Within r2SCAN+D4, a (010)-oriented Sb surface [Cmce] is found to have a work function of 4.2 eV. In the lab, Sb (R-3m) shows a work function of 4.7 eV.